Computed values

Task: estimate the r2SCAN+rVV10 result for CsK2AgO (space group #123).
Answer: electron mass (in the ab plane) 0.60 m_e and electron mass (along c) 0.28 m_e

Q: What does r2SCAN+rVV10 give for K3Tl3HgBr8 (space group #166)?
A: The electron mass (in the ab plane) is 0.97 m_e and the electron mass (along c) is 1.3 m_e.